Simulation summary

We ran r2SCAN+SOC on Ti₃InB (Pm3̄m) and found that its ΔEf is -0.47 eV/atom.